First-principles data

Calculations on the (010) surface of Ni4GeAs (space group Pmn21) (no spin) with DFT (r2SCAN) yield a surface energy of 1.01 J m-2.
With DFT (r2SCAN), we obtain for the (112) surface of ScGa3Al2 (space group P-4m2) a surface energy of 0.90 J m-2.
Calculations on the (013) surface of TaFeP (space group Pnma) (no spin) with r2SCAN+rVV10 yield a surface energy of 2.93 J m-2.
Calculations on the (100) surface of CdZnInAlAs2S2 (space group P21) with DFT (r2SCAN) yield a surface energy of 0.36 J m-2.